DFT results

At the r2SCAN meta-GGA level, Mo4FeNiB4 (P4/mnc) shows a largest atomic moment of 2.43 μB, a magnetisation of 0.00 T, a size of the spin polarisation at Fermi level of 0.0 % and a lead of parallel spins over the best other order of -46 meV per magnetic atom.
According to DFT (PBE), Eu5As2Te (I4/mcm) has a largest atomic moment of 6.88 μB, a magnetisation of 1.80 T, a size of the spin polarisation at Fermi level of 96 % and a lead of parallel spins over the best other order of 32 meV per magnetic atom.
At the r2SCAN meta-GGA level, BaMnAs2 (Imm2) shows a largest atomic moment of 3.96 μB, a magnetisation of 0.00 T and a lead of parallel spins over the best other order of -446 meV per magnetic atom.
According to r2SCAN+U, HfVF6 (R-3) has a largest atomic moment of 2.28 μB, a magnetisation of 0.00 T and a lead of parallel spins over the best other order of -1 meV per magnetic atom.
According to r2SCAN meta-GGA, Mn5FeSi2 (P4/mmm) (remark: the magnetic order is undecided) has a largest atomic moment of 3.50 μB, a magnetisation of 1.02 T, a size of the spin polarisation at Fermi level of 3 % and a lead of parallel spins over the best other order of -83 meV per magnetic atom.
At the r2SCAN+U level, Bi2MnFeO6 (P1) shows a largest atomic moment of 3.89 μB, a magnetisation of 0.09 T and a lead of parallel spins over the best other order of -61 meV per magnetic atom.
At the r2SCAN+rVV10 level, Na2WCl6 (P-31c) (remark: the magnetic order is undecided) shows a largest atomic moment of 1.20 μB, a magnetisation of 0.11 T and a lead of parallel spins over the best other order of 1 meV per magnetic atom.
According to r2SCAN meta-GGA, Fe3Ni (P4/mmm) has a largest atomic moment of 2.90 μB, a magnetisation of 2.27 T, a size of the spin polarisation at Fermi level of 57 % and a lead of parallel spins over the best other order of 69 meV per magnetic atom.
According to HSE06 hybrid DFT, Cs2AgNiF6 (P4/mmm) has a largest atomic moment of 1.75 μB and a magnetisation of 0.00 T.
At the r2SCAN+rVV10 level, Mn2MoCl7 (C2) (remark: the magnetic order is undecided) shows a largest atomic moment of 4.41 μB, a magnetisation of 0.36 T and a lead of parallel spins over the best other order of -40 meV per magnetic atom.
At the r2SCAN+U level, Ba4FeO5 (P4/nmm) shows a largest atomic moment of 3.24 μB, a magnetisation of 0.00 T and a lead of parallel spins over the best other order of -52.9 meV per magnetic atom.
At the r2SCAN+rVV10 level, RbMn2AsS (Cmmm) shows a largest atomic moment of 3.90 μB, a magnetisation of 0.00 T and a lead of parallel spins over the best other order of -500 meV per magnetic atom.
According to r2SCAN+U, MnTcO3 (R-3) has a largest atomic moment of 4.06 μB, a magnetisation of 0.41 T and a lead of parallel spins over the best other order of -173.7 meV per magnetic atom.
According to r2SCAN meta-GGA, ZrMnAl (Imma) has a largest atomic moment of 3.42 μB, a magnetisation of 0.53 T, a size of the spin polarisation at Fermi level of 25 % and a lead of parallel spins over the best other order of 4 meV per magnetic atom.
According to r2SCAN+U+rVV10, K3NaFeCl6 (R-3c) (remark: the magnetic order is undecided) has a largest atomic moment of 3.62 μB, a magnetisation of 0.00 T and a lead of parallel spins over the best other order of 0.0 meV per magnetic atom.
According to r2SCAN meta-GGA, Fe3Rh5 (P4/mmm) has a largest atomic moment of 3.37 μB, a magnetisation of 0.00 T, a size of the spin polarisation at Fermi level of 0.0 % and a lead of parallel spins over the best other order of -30 meV per magnetic atom.
According to r2SCAN+U+rVV10, calcium-ferrite-type NaCr2O4 has a largest atomic moment of 2.18 μB, a magnetisation of 0.86 T, a size of the spin polarisation at Fermi level of 100 % and a lead of parallel spins over the best other order of 13 meV per magnetic atom.
According to DFT (PBE), GdRhS2 (P4/mmm) has a largest atomic moment of 6.85 μB, a magnetisation of 0.00 T, a size of the spin polarisation at Fermi level of 0.0 % and a lead of parallel spins over the best other order of -1 meV per magnetic atom.
At the r2SCAN meta-GGA level, Ag2FeO4 (Pnma) shows a largest atomic moment of 1.33 μB, a magnetisation of 0.00 T and a lead of parallel spins over the best other order of -2 meV per magnetic atom.
According to r2SCAN+U, Cs2CrCl4 (C2/c) has a largest atomic moment of 3.41 μB, a magnetisation of 0.00 T and a lead of parallel spins over the best other order of -55 meV per magnetic atom.
According to r2SCAN+U, Mn2FeO6 (P1) (remark: the magnetic order is undecided) has a largest atomic moment of 3.85 μB, a magnetisation of 0.00 T and a lead of parallel spins over the best other order of -20.7 meV per magnetic atom.
At the r2SCAN+U+rVV10 level, Pb2MnNbO6 (P1) shows a largest atomic moment of 3.29 μB, a magnetisation of 0.00 T and a lead of parallel spins over the best other order of -7 meV per magnetic atom.
At the r2SCAN meta-GGA level, Ti4CoBi2 (I4/mcm) (remark: the magnetic order is undecided) shows a largest atomic moment of 0.24 μB, a magnetisation of 0.00 T, a size of the spin polarisation at Fermi level of 0.0 % and a lead of parallel spins over the best other order of -2 meV per magnetic atom.
At the r2SCAN meta-GGA level, BaMn2N2 (P-3m1) shows a largest atomic moment of 3.36 μB, a magnetisation of 0.00 T, a size of the spin polarisation at Fermi level of 0.0 % and a lead of parallel spins over the best other order of -502 meV per magnetic atom.
At the r2SCAN+U level, Be2CrF7 (P63/mmc) shows a largest atomic moment of 2.40 μB, a magnetisation of 0.00 T and a lead of parallel spins over the best other order of -1 meV per magnetic atom.
According to r2SCAN+U, Ba4Mn2Nb2O11 (C2/m) has a largest atomic moment of 3.94 μB and a lead of parallel spins over the best other order of -33 meV per magnetic atom.
At the r2SCAN+U level, Rb2CrBr2Cl2 (Cmce) (remark: the magnetic order is undecided) shows a largest atomic moment of 3.48 μB, a magnetisation of 0.21 T and a lead of parallel spins over the best other order of 0.0 meV per magnetic atom.
At the r2SCAN meta-GGA level, Sr2Ac2Fe4O11 (P4/mmm) shows a largest atomic moment of 3.72 μB, a magnetisation of 0.00 T and a lead of parallel spins over the best other order of -355 meV per magnetic atom.
At the r2SCAN meta-GGA level, VF4 (P21/c) shows a largest atomic moment of 0.74 μB, a magnetisation of 0.00 T and a lead of parallel spins over the best other order of -10 meV per magnetic atom.
At the r2SCAN meta-GGA level, Cs4Ni3IrO8 (C2/m) shows a largest atomic moment of 0.64 μB, a magnetisation of 0.00 T and a lead of parallel spins over the best other order of -5 meV per magnetic atom.
According to r2SCAN meta-GGA, ZrMnRu2 (Fm-3m) has a largest atomic moment of 3.79 μB, a magnetisation of 0.00 T, a size of the spin polarisation at Fermi level of 0.0 % and a lead of parallel spins over the best other order of -40.9 meV per magnetic atom.
At the r2SCAN+U level, AlMoO4 (P-1) shows a largest atomic moment of 0.50 μB, a magnetisation of 0.00 T and a lead of parallel spins over the best other order of -6 meV per magnetic atom.